RPBE predicts that boundary diffusion of Ga in fcc Ir along the Σ11 (113)[1$\bar{1}$0] symmetric tilt boundary (remark: the same calculation in r2SCAN missed its lab check) has an E$_{m}$ of the substitutional Ga–Ir vacancy pair along [1$\bar{1}$0] of 1.39 eV and an E$_{m}$ of the substitutional Ga–Ir vacancy pair along [33$\bar{2}$] of 2.45 eV.